| Formula | Symmetry | Theory | Mean atomic volume [Å3/atom] |
|---|---|---|---|
| MgCo₂Si | Immm | r2SCAN meta-GGA | 11.2 |